Computed values

4H-SiC, C-on-Si antisite complexed with a C-on-Si antisite (CSi–CSi), 4H polytype, charge +1, C1 symmetry, local vibrational mode: the 2nd highest of 5; HSE06 at r2SCAN's lattice (remark: may lie within the host's longitudinal optical band); harm. freq. 1024 1/cm
α-cristobalite SiO2(101) surface with 4.9 single silanol groups per nm², band of the torsion of OH bonded to Si (mixed with the bend of SiH bonded to two N and O; the lower in wavenumber of 2 such; one mode per cell) at the reacting site after the step Hf-O-H* + SiH(NMe2)3 → Hf-O-SiH(NMe2)2* + HNMe2 (earlier: HfCl4 binds at O-H and loses Cl as HCl, then H2O replaces the grafted group's Cl with OH, releasing HCl (three times)), cell area 1.6 nm²; rev-vdW-DF2 (remark: such values missed their lab check in r2SCAN+rVV10; the product may have lower forms); harm. freq. 820 1/cm
hydroxylated monoclinic HfO2(-111), with 2.3 terminal OH and 2.3 bridging OH per nm², band of the Hf-O stretch of O bonded to Hf and Si (mixed with the antisymmetric Hf-O stretch of O bonded to three Hf and Si; one mode per cell) at the reacting site after the step O-H* + SiCl4 → O-SiCl3* + HCl, 1.3 nm² cell; rev-vdW-DF2 (remark: such values missed their lab check in r2SCAN+rVV10; the product may have lower forms); harm. freq. 598 1/cm
wurtzite GaN [P63mc], B on Ga's site next to interstitial Be, charge +2, Cs symmetry, local vibrational mode: the 9th highest of 13, in a phonon gap; DFT (r2SCAN) (remark: its lab check passed, but had no case like this); harm. freq. 428 1/cm; ω_harm (defect B: ¹¹B → ¹⁰B) 428 1/cm; harmonic frequency ω with nitrogen-15 substituted for one nitrogen-14 atom at a distance of 1.64 Å from the defect's beryllium 423 1/cm
hexagonal La2O3 [P-3m1], Zr on La's site next to interstitial H, charge +2, C1 symmetry, local vibrational mode: the 2nd highest of 3 found about its light atoms, a bend or wag of H across its bond to O; RPBE at r2SCAN's lattice (remark: the structure may be metastable in r2SCAN; further local modes may be missing); harm. freq. 1071 1/cm
pristine W(110) slab, band of the antisymmetric C-H stretch of CH2 bonded to C and S (mixed with the antisymmetric C-H stretch of CH3 bonded to C; one mode per cell) at the reacting site after the step EtSH → SEt* + H* (EtSH dissociates at a bond to H), cell area 1.1 nm²; r2SCAN+rVV10 (remark: such values missed their lab check in r2SCAN+rVV10; the product may have lower forms); harm. freq. 3112 1/cm; Morse-corrected vibrational frequency 2982 1/cm; harmonic wavenumber after deuteration (H → D) 2310 1/cm
pristine Ir(111) slab, band of the Ir-H stretch of IrH bonded to 9 Ir (one mode per cell) at the reacting site after the step H2O → OH* + H* (H2O dissociates at a bond to H), cell area 1.0 nm²; DFT-PBEsol (remark: such values missed their lab check in r2SCAN+rVV10; the product may have lower forms); harm. freq. 2103 1/cm
(2×1) Si(001) with H termination everywhere else, band of the Ge-C stretch of CH3 bonded to Ge (one mode per cell) at the reacting site after the step SiH3CH3(g) → SiH3* + CH3* (at the two atoms of one dimer (bare Ge and bare Ge)), cell area 2.4 nm²; rev-vdW-DF2 (remark: the product may have lower forms); harm. freq. 546 1/cm
β-Si3N4(0001) covered with NH2 (6.0 nm⁻²) and NH (6.0 nm⁻²), band of the skeletal bend at CH bonded to two C and Ru (mixed with the antisymmetric Ru-C stretch of CH bonded to two C and Ru; one mode per cell) at the reacting site after the step N-H* + Ru(EtCp)(dmpd) → N-Ru(EtCp)* + Hdmpd (dmpd = 2,4-dimethylpentadienyl), cell area 1.5 nm²; r2SCAN+rVV10 (remark: such values missed their lab check in r2SCAN+rVV10; the product may have lower forms); harm. freq. 577 1/cm; harmonic wavenumber after deuteration (H → D) 521 1/cm
ZnO, Al substituting for Zn complexed with Mg substituting for Zn (AlZn–MgZn), charge +1, Cs symmetry, local vibrational mode: the 3rd highest of 9; HSE06 at r2SCAN's lattice (remark: its lab check passed, but had no case like this); harm. freq. 688 1/cm
pristine Au(111) slab, band of the skeletal bend at N bonded to two Au and two C (mixed with the antisymmetric Au-N stretch of N bonded to two Au and two C; the lower in wavenumber of 2 such; one mode per cell) at the reacting site after the step SiMe3(NMe2) → SiMe3* + NMe2*, cell area 1.2 nm²; r2SCAN+rVV10 (remark: such values missed their lab check in r2SCAN+rVV10; the real surface's full reconstruction is left out; the product may have lower forms); harm. freq. 378 1/cm; harmonic wavenumber after deuteration (H → D) 332 1/cm
CdTe, H interstitial complexed with a H interstitial (H_i–H_i), charge 0, D2d symmetry, local vibrational mode: the 3rd highest of 5, mainly a rattling of the whole H2 molecule; PBEsol at r2SCAN's lattice; vibrational wavenumber in the harmonic approximation using a cell with 64 sites and a single k point 404 1/cm
H–Ge(100)(2×1) with one Ge–H bond per dimer atom, band of the N-C stretch of CH2 bonded to C and N (mixed with the N-C stretch of CH3 bonded to N; the lower in wavenumber of 2 such; one mode per cell) at the reacting site after the step Ge-H* + Hf(NEtMe)4 → Ge-Hf(NEtMe)3* + HNEtMe, cell area 1.3 nm²; rev-vdW-DF2 (remark: the product may have lower forms); harm. freq. 1147 1/cm
InP, P-on-In antisite (PIn), charge 0, C3v symmetry, local vibrational mode: the 3rd highest of 6, mostly of atoms other than the defect's P, in a phonon gap; RPBE at r2SCAN's lattice (remark: its lab check passed, but had no case like this); vibrational wavenumber in the harmonic approximation using a cell with 64 sites and a single k point 274 1/cm
amorphous InGaZnO4 surface carrying 6.9 × 10¹⁴ OH/cm², band of the antisymmetric C-H stretch of CH3 bonded to Al (4 modes per cell) at the reacting site before the step O-H* + O-AlMe2* → (O)2AlMe* + CH4 (earlier: AlMe3 monomer binds at O-H and loses Me as CH4), cell area 1.2 nm²; DFT-PBEsol (remark: such values missed their lab check in r2SCAN+rVV10; one small patch, and a learned potential made the glass); mean harmonic wavenumber weighted by IR intensity 3004 1/cm
pristine Mo(110) slab, band of the up-and-down vibration of H bonded to three Mo (mixed with the in-plane vibration of H bonded to three Mo; one mode per cell) at the reacting site after the step NH2* → NH* + H* (earlier: NH2 is adsorbed alone), cell area 1.1 nm²; DFT-PBEsol (remark: such values missed their lab check in r2SCAN+rVV10; the product may have lower forms); harm. freq. 1204 1/cm